First-principles data

Langmuir–Hinshelwood step H2* + F* → HF* + H* on Si-terminated Mo3Si(110); harmonic transition-state theory on rev-vdW-DF2 (remark: this method missed its lab check on barriers); log10 of the forward rate coefficient in s⁻¹ per surface site at 200 °C, for unit coverages of the reactants 0.5; log10 of the forward rate coefficient in s⁻¹ per surface site at 300 °C, for unit coverages of the reactants 2.6; log10 of the forward rate coefficient in s⁻¹ per surface site at 400 °C, for unit coverages of the reactants 4.1; log10 of the reverse reaction rate per site in s⁻¹ at unit coverages and 300 °C 12.8
CHNH2(ads) → CNH2(ads) + H(ads) on the Ru(10-15) surface; harmonic transition-state theory on r²SCAN+rVV10//rev-vdW-DF2 (remark: the same calculation in rev-vdW-DF2 missed its lab check on barriers); log₁₀ of the forward rate constant kf (s⁻¹) at 200 °C 12.1; log₁₀ of the forward rate constant kf (s⁻¹) at 300 °C 12.3; log₁₀ of the forward rate constant kf (s⁻¹) at 400 °C 12.4; log10 of the reverse reaction rate per site in s⁻¹ at unit coverages and 300 °C 5.3
the reaction TiCl3* → TiCl2* + Cl* on Si-terminated C54-TiSi2(111) precovered with 13.2 Si per nm², 1.36 nm² cell; harmonic transition-state theory on RPBE//rev-vdW-DF2 (remark: the search may have missed a lower arrangement of the layer); log₁₀ of the forward rate constant kf (s⁻¹) at 200 °C -0.6; log₁₀ of the forward rate constant kf (s⁻¹) at 300 °C 1.6; log₁₀ of the forward rate constant kf (s⁻¹) at 400 °C 3.2
CH3C(CH2)CH3(ads) → CH3C(CH2)CH2(ads) + H(ads) on the Cu(111) surface; harmonic transition-state theory on optB88-vdW//rev-vdW-DF2 (remark: the same calculation in rev-vdW-DF2 missed its lab check on barriers); log₁₀ of the forward rate constant kf (s⁻¹) at 200 °C 1.6; log₁₀ of the forward rate constant kf (s⁻¹) at 300 °C 3.5; log₁₀ of the forward rate constant kf (s⁻¹) at 400 °C 4.8; log10 of the reverse reaction rate per site in s⁻¹ at unit coverages and 300 °C 8.1; log10 of the reactive sticking coefficient at 300 °C -7.5
the reaction NH3* + F* → NH2* + HF* on Ir(111); harmonic transition-state theory on optB88-vdW//rev-vdW-DF2 (remark: the same calculation in rev-vdW-DF2 missed its lab check on barriers; a lower minimum lies just before the saddle); log10 of the forward rate coefficient in s⁻¹ per surface site at 200 °C, for unit coverages of the reactants 5.0; log10 of the forward rate coefficient in s⁻¹ per surface site at 300 °C, for unit coverages of the reactants 6.4; log10 of the forward rate coefficient in s⁻¹ per surface site at 400 °C, for unit coverages of the reactants 7.5
reaction MoH2Cp2* → MoH2(Cp)* + (Cp)* on Mo(110) precovered with 11.4 O per nm², 1.75 nm² cell; harmonic transition-state theory on optB88-vdW//rev-vdW-DF2 (remark: the same calculation in rev-vdW-DF2 missed its lab check on clean surfaces' barriers; the layer has a lower arrangement that the search missed; the barrier may be far too high, as the path may not begin at the reactant's lowest pose; may be too fast, as any rise to the separated fragments isn't counted); log₁₀ of the forward rate constant kf (s⁻¹) at 200 °C -4.6; log₁₀ of the forward rate constant kf (s⁻¹) at 300 °C -1.4; log₁₀ of the forward rate constant kf (s⁻¹) at 400 °C 0.9; log₁₀ of the reaction probability per gas-surface collision at 300 °C, without blocking by the layer -4.8
dissociation of adsorbed Al(CH3CH(CH2)CH3)(Cp) into adsorbed Al(CH3CH(CH2)CH3) and adsorbed Cp on the Al/Rh-terminated RhAl(110) surface; harmonic transition-state theory on rev-vdW-DF2 (remark: this method missed its lab check on barriers); log₁₀ of the forward rate constant kf (s⁻¹) at 200 °C 10.7; log₁₀ of the forward rate constant kf (s⁻¹) at 300 °C 11.2; log₁₀ of the forward rate constant kf (s⁻¹) at 400 °C 11.5; log10 of the reverse reaction rate per site in s⁻¹ at unit coverages and 300 °C 9.6
the reaction CHCHCHCCH* → CHCHCH* + CHC* on Hf/N-terminated HfN(100); harmonic transition-state theory on rev-vdW-DF2 (remark: this method missed its lab check on barriers; the program warned about an electronic state); log₁₀ of the forward rate constant kf (s⁻¹) at 200 °C 3.5; log₁₀ of the forward rate constant kf (s⁻¹) at 300 °C 5.0; log₁₀ of the forward rate constant kf (s⁻¹) at 400 °C 6.1; log10 of the reverse reaction rate per site in s⁻¹ at unit coverages and 300 °C 8.8
reaction Al(CH3CH(CH2)CH3)(acac)* → Al(acac)* + CH3CH(CH2)CH3* on Al-terminated θ-CuAl2(001), acac: acetylacetonate; harmonic transition-state theory on optB88-vdW//rev-vdW-DF2 (remark: the same calculation in rev-vdW-DF2 missed its lab check on barriers); log₁₀ of the forward rate constant kf (s⁻¹) at 200 °C -2.0; log₁₀ of the forward rate constant kf (s⁻¹) at 300 °C 0.9; log₁₀ of the forward rate constant kf (s⁻¹) at 400 °C 2.9
dissociation of adsorbed C2H5 into CH3CH* and H* on Si-terminated NiSi2(111); harmonic transition-state theory on rev-vdW-DF2 (remark: this method missed its lab check on barriers); log₁₀ of the forward rate constant kf (s⁻¹) at 200 °C -5.0; log₁₀ of the forward rate constant kf (s⁻¹) at 300 °C -1.9; log₁₀ of the forward rate constant kf (s⁻¹) at 400 °C 0.3; log10 of the reverse reaction rate per site in s⁻¹ at unit coverages and 300 °C 6.7
reaction CH2CN* + O* → CHCN* + OH* on the W(110) surface; harmonic transition-state theory on RPBE//rev-vdW-DF2; log10 of the forward rate coefficient in s⁻¹ per surface site at 200 °C, for unit coverages of the reactants -4.7; log10 of the forward rate coefficient in s⁻¹ per surface site at 300 °C, for unit coverages of the reactants -1.7; log10 of the forward rate coefficient in s⁻¹ per surface site at 400 °C, for unit coverages of the reactants 0.5; log10 of the reverse reaction rate per site in s⁻¹ at unit coverages and 300 °C 8.4
the reaction CH2CC* → CHCC* + H* on Si-terminated tetragonal MoSi2(112); harmonic transition-state theory on RPBE//rev-vdW-DF2; log₁₀ of the forward rate constant kf (s⁻¹) at 200 °C 3.9; log₁₀ of the forward rate constant kf (s⁻¹) at 300 °C 5.5; log₁₀ of the forward rate constant kf (s⁻¹) at 400 °C 6.6; log10 of the reverse reaction rate per site in s⁻¹ at unit coverages and 300 °C 0.9